amorphous InGaZnO4 of low density (4.75 g/cm³), O atom (neighbours Ga at 1.84 Å (which has 4 O), Zn at 1.88 Å (3 O), Ga at 1.98 Å (3 O); 3.1 Å from the defect) at an O vacancy (charge 0; the missing O was bonded to 1 Ga and 2 Zn; nearest metals Ga at 1.5 Å, Zn at 1.7 Å, Zn at 2.8 Å, In at 3.1 Å and Ga at 3.6 Å), 1 eV broadening, energy scale calibrated to ZnO's measured peak by r2SCAN with half a core hole (remark: not checked against measurements; a learned potential made the glass) => O K-edge absorption cross section at the 1st of 2 peaks 1.27 Mb, O K-edge absorption cross section at the 2nd of 2 peaks 1.16 Mb